Simulation summary

According to AMSET without the carriers' screening of phonons (r2SCAN's bands fitted to HSE06's, with spin-orbit coupling), Pb3CdSe4 (space group R-3m) (temperature: 600, bands: hse06, carriers: electrons, doping: 19) has a S (AMSET, ne = 10¹⁹ cm⁻³, T = 600 K) of -326 μV/K, a (S²σ)_max (n-type, T = 600 K, AMSET) of 17.4 μW/(cm K²), a maximum n-type power factor along the best axis at 600 K (AMSET) of 19.4 μW/(cm K²), a ratio of the maximum n-type power factor along the best axis to the worst-axis power factor at the same carrier concentration (AMSET, 600 K) of 1.6 and a peak n-type ZT at 600 K with an assumed lattice thermal conductivity of 0.64.
At the AMSET without the carriers' screening of phonons (r2SCAN's bands fitted to HSE06's, with spin-orbit coupling) level, AgZnGaS₃ (space group I-42d) (temperature: 600, bands: hse06, carriers: electrons, doping: 19) shows a S (AMSET, ne = 10¹⁹ cm⁻³, T = 600 K) of -191 μV/K, a (S²σ)_max (n-type, T = 600 K, AMSET) of 4.2 μW/(cm K²), a maximum n-type power factor along the best axis at 600 K (AMSET) of 4.3 μW/(cm K²), a ratio of the maximum n-type power factor along the best axis to the worst-axis power factor at the same carrier concentration (AMSET, 600 K) of 1.1 and a peak n-type ZT at 600 K with an assumed lattice thermal conductivity of 0.21.
At the AMSET, without screening, in r2SCAN with spin-orbit coupling level, CdAlSbTe (space group R3m) (temperature: 600, carriers: electrons, doping: 19) shows a S (AMSET, ne = 10¹⁹ cm⁻³, T = 600 K) of -190 μV/K.
According to AMSET without the carriers' screening of phonons (r2SCAN's bands fitted to HSE06's, with spin-orbit coupling), Mg5SeS4 (space group I4/m) (temperature: 600, bands: hse06, carriers: electrons, doping: 19) has a S (AMSET, ne = 10¹⁹ cm⁻³, T = 600 K) of -320 μV/K, a (S²σ)_max (n-type, T = 600 K, AMSET) of 7.3 μW/(cm K²), a maximum n-type power factor along the best axis at 600 K (AMSET) of 7.3 μW/(cm K²), a ratio of the maximum n-type power factor along the best axis to the worst-axis power factor at the same carrier concentration (AMSET, 600 K) of 1.0 and a peak n-type ZT at 600 K with an assumed lattice thermal conductivity of 0.31.
At the AMSET without the carriers' screening of phonons (r2SCAN's bands fitted to HSE06's, with spin-orbit coupling) level, Ga₄GeSb₂Te (space group I-42m) shows a S (AMSET, ne = 10¹⁹ cm⁻³, T = 600 K) of -239 μV/K and a polar optical phonon scattering rate of electrons in the pure crystal at 600 K of 13.5 per ps.
At the AMSET without the carriers' screening of phonons (r2SCAN's bands fitted to HSE06's, with spin-orbit coupling) level, AgZn₂InTe₄ (space group I-42m) shows a S (AMSET, ne = 10¹⁹ cm⁻³, T = 600 K) of -133 μV/K, a polar optical phonon scattering rate of electrons in the pure crystal at 600 K of 38.4 per ps and a ratio of POP to total scattering rate for electrons in the pristine crystal at T = 600 K of 93 %.
At the AMSET without the carriers' screening of phonons (r2SCAN's bands fitted to HSE06's, with spin-orbit coupling) level, antifluorite Mg2Ge (space group Fm-3m) shows a S (AMSET, ne = 10¹⁹ cm⁻³, T = 600 K) of -310 μV/K, a polar optical phonon scattering rate of electrons in the pure crystal at 600 K of 53.4 per ps, a ratio of POP to total scattering rate for electrons in the pristine crystal at T = 600 K of 92 % and an electrical conductivity at an electron concentration of 10¹⁹ cm⁻³ and 600 K (AMSET) of 143 S/cm.
At the AMSET, without screening, in r2SCAN with spin-orbit coupling level, stannite Cu₂CdSiTe₄ (space group I-42m) (temperature: 600, carriers: electrons, doping: 19) shows a S (AMSET, ne = 10¹⁹ cm⁻³, T = 600 K) of -265 μV/K.
At the AMSET without the carriers' screening of phonons (r2SCAN's bands fitted to HSE06's, with spin-orbit coupling) level, chalcopyrite zinc tin diarsenide (space group I-42d) shows a S (AMSET, ne = 10¹⁹ cm⁻³, T = 600 K) of -94 μV/K, a polar optical phonon scattering rate of electrons in the pure crystal at 600 K of 9.0 per ps and a ratio of POP to total scattering rate for electrons in the pristine crystal at T = 600 K of 90 %.
According to AMSET without the carriers' screening of phonons (r2SCAN's bands fitted to HSE06's, with spin-orbit coupling), ordered MgSe₀.₅S₀.₅ (space group R-3m) (temperature: 600, bands: hse06, carriers: electrons, doping: 19) has a S (AMSET, ne = 10¹⁹ cm⁻³, T = 600 K) of -317 μV/K, a (S²σ)_max (n-type, T = 600 K, AMSET) of 7.5 μW/(cm K²), a maximum n-type power factor along the best axis at 600 K (AMSET) of 7.5 μW/(cm K²), a ratio of the maximum n-type power factor along the best axis to the worst-axis power factor at the same carrier concentration (AMSET, 600 K) of 1.0 and a peak n-type ZT at 600 K with an assumed lattice thermal conductivity of 0.32.
At the AMSET without the carriers' screening of phonons (r2SCAN's bands fitted to HSE06's, with spin-orbit coupling) level, GaAlSnTe (space group Cc) shows a S (AMSET, ne = 10¹⁹ cm⁻³, T = 600 K) of -294 μV/K, a polar optical phonon scattering rate of electrons in the pure crystal at 600 K of 18.8 per ps, a ratio of POP to total scattering rate for electrons in the pristine crystal at T = 600 K of 76 % and an electrical conductivity at an electron concentration of 10¹⁹ cm⁻³ and 600 K (AMSET) of 357 S/cm.
At the AMSET without the carriers' screening of phonons (r2SCAN's bands fitted to HSE06's, with spin-orbit coupling) level, kermesite (antimony oxysulfide) shows a S (AMSET, ne = 10¹⁹ cm⁻³, T = 600 K) of -402 μV/K and a polar optical phonon scattering rate of electrons in the pure crystal at 600 K of 300.1 per ps.